DFT results

## Hf1 Ni9 Zr2 (P4/mmm)
r2SCAN results
Hf 5d orbital occupancy per atom: 3.2
normalized first moment of the occupied Hf 5d projected density of states about EF: -4.11 eV
Zr 4d orbital occupancy per atom: 3.2
normalized first moment of the occupied Zr 4d projected density of states about EF: -4.04 eV
Ni 3d orbital occupancy per atom: 8.8
normalized first moment of the occupied Ni 3d projected density of states about EF: -2.93 eV

## F6 Fe3 O6 Sb4 (R3m)
r2SCAN+U results
Fe 3d orbital occupancy per atom: 6.1
mean energy of the filled iron 3d states measured from the valence band edge: -3.34 eV
Sb 5s orbital occupancy per atom: 1.5
mean energy of the filled antimony 5s states measured from the valence band edge: -7.64 eV
Sb 5p orbital occupancy per atom: 1.5
mean energy of the filled antimony 5p states measured from the valence band edge: -5.14 eV

## Ga3 Rh2 Ru1 Zr3 (P-62m)
r2SCAN results
Zr 4d orbital occupancy per atom: 2.9
normalized first moment of the occupied Zr 4d projected density of states about EF: -2.45 eV
Ru 4d orbital occupancy per atom: 7.4
normalized first moment of the occupied Ru 4d projected density of states about EF: -2.32 eV
Rh 4d orbital occupancy per atom: 8.3
normalized first moment of the occupied Rh 4d projected density of states about EF: -3.00 eV

## CuInGa3 (P21/m)
r2SCAN results
Ga 4s orbital occupancy per atom: 1.2
normalized first moment of the occupied Ga 4s projected density of states about EF: -5.98 eV
Ga 4p orbital occupancy per atom: 2.0
normalized first moment of the occupied Ga 4p projected density of states about EF: -4.19 eV

## Tl4Pa3SbO12 (Im-3m)
r2SCAN results
Tl 6s orbital occupancy per atom: 1.8
mean energy of the filled thallium 6s states measured from the valence band edge: -3.00 eV
Tl 6p orbital occupancy per atom: 0.5
mean energy of the filled thallium 6p states measured from the valence band edge: -2.97 eV
Pa 6d orbital occupancy per atom: 1.7
mean energy of the filled protactinium 6d states measured from the valence band edge: -4.20 eV

## Nb2CrSi2 (P4/mbm)
r2SCAN results
Nb 4d orbital occupancy per atom: 4.5
normalized first moment of the occupied Nb 4d projected density of states about EF: -2.58 eV
Cr 3d orbital occupancy per atom: 5.0
normalized first moment of the occupied Cr 3d projected density of states about EF: -1.89 eV
Si 3p orbital occupancy per atom: 2.8
normalized first moment of the occupied Si 3p projected density of states about EF: -3.95 eV

## Cu1 Pt1 Sb1 Se3 (P212121)
r2SCAN results
Sb 5p orbital occupancy per atom: 2.6
Se 4p orbital occupancy per atom: 4.5
mean energy of the filled selenium 4p states measured from the valence band edge: -3.64 eV

## H1 Sb1 Zr1 (P-6m2)
r2SCAN results
Zr 4d orbital occupancy per atom: 3.1
normalized first moment of the occupied Zr 4d projected density of states about EF: -3.06 eV
Sb 5s orbital occupancy per atom: 1.5
normalized first moment of the occupied Sb 5s projected density of states about EF: -9.77 eV
Sb 5p orbital occupancy per atom: 3.6
normalized first moment of the occupied Sb 5p projected density of states about EF: -2.87 eV

## Al1 Cs1 H6 Mg1 (Imma)
r2SCAN results
Cs 5p orbital occupancy per atom: 6.0
mean energy of the filled cesium 5p states measured from the valence band edge: -7.92 eV
Al 3p orbital occupancy per atom: 1.9
mean energy of the filled aluminum 3p states measured from the valence band edge: -3.25 eV
H 1s orbital occupancy per atom: 1.4
mean energy of the filled hydrogen 1s states measured from the valence band edge: -2.43 eV

## Cu1 Mn1 S4 Sn1 (Imma)
r2SCAN results
Sn 5p orbital occupancy per atom: 2.0
S 3p orbital occupancy per atom: 4.8
normalized first moment of the occupied S 3p projected density of states about EF: -3.66 eV

## Ag3 Au2 Bi2 (C2/m)
r2SCAN results
Ag 4d orbital occupancy per atom: 9.9
normalized first moment of the occupied Ag 4d projected density of states about EF: -4.78 eV
Au 5d orbital occupancy per atom: 9.7
normalized first moment of the occupied Au 5d projected density of states about EF: -4.60 eV
Bi 6s orbital occupancy per atom: 1.9
normalized first moment of the occupied Bi 6s projected density of states about EF: -11.05 eV

## Fe9Al15O32 (C2)
r2SCAN+U results
Fe 3d orbital occupancy per atom: 6.1
mean energy of the filled iron 3d states measured from the valence band edge: -3.77 eV
Al 3p orbital occupancy per atom: 0.7
mean energy of the filled aluminum 3p states measured from the valence band edge: -5.81 eV
O 2p orbital occupancy per atom: 5.2
mean energy of the filled oxygen 2p states measured from the valence band edge: -4.83 eV

## Sc3Ni2Sn4 (C2/m)
r2SCAN results
Sc 3d orbital occupancy per atom: 1.9
normalized first moment of the occupied Sc 3d projected density of states about EF: -1.87 eV
Ni 3d orbital occupancy per atom: 8.9
normalized first moment of the occupied Ni 3d projected density of states about EF: -1.95 eV
Sn 5s orbital occupancy per atom: 1.4
normalized first moment of the occupied Sn 5s projected density of states about EF: -7.85 eV

## Ba1 Mo1 P2 Ru1 (I-4m2)
r2SCAN results
P 3p orbital occupancy per atom: 3.8
normalized first moment of the occupied P 3p projected density of states about EF: -3.93 eV

## Fe1 La3 Ni1 S7 (P63)
r2SCAN results
La 5d orbital occupancy per atom: 1.7
La 4f orbital occupancy per atom: 0.2
mean energy of the filled lanthanum 4f states measured from the valence band edge: -1.60 eV
Ni 3d orbital occupancy per atom: 8.5
mean energy of the filled nickel 3d states measured from the valence band edge: -2.24 eV
Fe 3d orbital occupancy per atom: 6.2

## Ge1 In1 Pd1 Pt4 (P4/mmm)
r2SCAN results
Pd 4d orbital occupancy per atom: 9.3
normalized first moment of the occupied Pd 4d projected density of states about EF: -2.61 eV
Pt 5d orbital occupancy per atom: 9.0
normalized first moment of the occupied Pt 5d projected density of states about EF: -3.04 eV
In 5s orbital occupancy per atom: 1.1
normalized first moment of the occupied In 5s projected density of states about EF: -6.47 eV

## Pd2AgAs (P4/mmm)
r2SCAN results
Pd 4d orbital occupancy per atom: 9.3
normalized first moment of the occupied Pd 4d projected density of states about EF: -2.97 eV
Ag 4d orbital occupancy per atom: 9.9
normalized first moment of the occupied Ag 4d projected density of states about EF: -4.45 eV
As 4s orbital occupancy per atom: 1.8
normalized first moment of the occupied As 4s projected density of states about EF: -10.96 eV

## Ag6 Ga1 (R-3m)
r2SCAN results
Ag 4d orbital occupancy per atom: 9.8
normalized first moment of the occupied Ag 4d projected density of states about EF: -4.89 eV
Ga 4s orbital occupancy per atom: 1.5
normalized first moment of the occupied Ga 4s projected density of states about EF: -6.38 eV
Ga 4p orbital occupancy per atom: 2.7
normalized first moment of the occupied Ga 4p projected density of states about EF: -3.13 eV

## Cr1 Mo2 Se4 Te2 (Pc)
r2SCAN+rVV10 results
Te 5p orbital occupancy per atom: 4.2
normalized first moment of the occupied Te 5p projected density of states about EF: -3.23 eV
Se 4p orbital occupancy per atom: 4.2
normalized first moment of the occupied Se 4p projected density of states about EF: -3.87 eV

## Al1 Ba1 Pd1 Si2 (I-4m2)
r2SCAN results
Si 3p orbital occupancy per atom: 3.2
normalized first moment of the occupied Si 3p projected density of states about EF: -3.04 eV

## CsH2AsO4 (Fdd2)
r2SCAN results
As 4p orbital occupancy per atom: 1.2
mean energy of the filled arsenic 4p states measured from the valence band edge: -4.23 eV
O 2p orbital occupancy per atom: 5.0
mean energy of the filled oxygen 2p states measured from the valence band edge: -2.05 eV

## Ba2Au5Ge (Imm2)
r2SCAN results
Ge 4p orbital occupancy per atom: 3.4
normalized first moment of the occupied Ge 4p projected density of states about EF: -3.51 eV

## Bi2 Fe1 O6 Y1 (R3)
r2SCAN+U results
Y 4d orbital occupancy per atom: 1.2
mean energy of the filled yttrium 4d states measured from the valence band edge: -3.07 eV
Bi 6s orbital occupancy per atom: 1.7
mean energy of the filled bismuth 6s states measured from the valence band edge: -8.26 eV
Bi 6p orbital occupancy per atom: 1.4
mean energy of the filled bismuth 6p states measured from the valence band edge: -3.41 eV

## ScNiRuZn (Pmmm)
r2SCAN results
Zn 3d orbital occupancy per atom: 9.9
normalized first moment of the occupied Zn 3d projected density of states about EF: -6.94 eV